When (111) cleavage through a layer of substitutional Ru on Rh sites in cubic elemental rhodium (Fm3̄m) (4.0 Ru atoms/nm² (1 per 4 primitive surface cells), charge-neutral supercell, cleaved between atomic layers 2.19 Å apart) is calculated with PBEsol on rescaled r2SCAN geometries (remark: the same calculation in r2SCAN missed its lab check; may be of another magnetic state), the E_seg per Ru atom (bulk → relaxed cleavage surface, negative values weaken cohesion) is 0.26 eV and the relative shift of the relaxed separation work from the pure-crystal value is 3.4 %. We ran RPBE on rescaled r2SCAN geometries on (100) cleavage through a layer of substitutional Ru on Mo sites in cubic molybdenum (Im3̄m) (2.52 Ru atoms/nm² (1 per 4 primitive surface cells), charge-neutral supercell, cleaved between atomic layers 1.58 Å apart) (remark: the same calculation in r2SCAN missed its lab check; may be of another magnetic state) and found that its E_seg per Ru atom (bulk → relaxed cleavage surface, negative values weaken cohesion) is -1.19 eV and its relative shift of the relaxed separation work from the pure-crystal value is -8.0 %.